Computed values

* orthorhombic Ba2HgAsP [Cmc21]: WC (remark: doubtful: it includes the strain energy of another functional's geometry) energy of mixing from Ba2HgAs2 and Ba2HgP2 in the Cmc21 structure -6.636 meV/atom
* monoclinic ordered Ba2HgAs1.5P0.5 [Cm]: MS1 (remark: doubtful: it includes the strain energy of another functional's geometry) energy of mixing from Ba2HgAs2 and Ba2HgP2 in the Cmc21 structure -0.032 meV/atom